DFT results

| formula | symmetry | method | result |
|---|---|---|---|
| rhombohedral SrRaSeTe | R3m | GGA-PBEsol | volume 37.2 Å³ per atom |
| rhombohedral InGeSb | R-3m | GGA-PBEsol | bulk modulus 45 GPa |